DFT results

[PBEsol on HSE06 geometries] wurtzite AlN (space group P63mc), Y on Al's site next to a vacancy of N, charge -1, spin 1, about Cs symmetry (remark: the ground state is unsure): total spin population on the Al atoms = 1.02 electrons, total spin population on the N atoms = 0.51 electrons, total spin population on the Y atoms = 0.47 electrons
[PBEsol on HSE06 geometries] alpha-aluminum(III) oxide, Tc substitutional on Al, q = -1, S = 1/2, approximately C3 symmetry: total spin population on the Al atoms = 0.02 electrons, total spin population on the O atoms = 0.19 electrons, total spin population on the Tc atoms = 0.79 electrons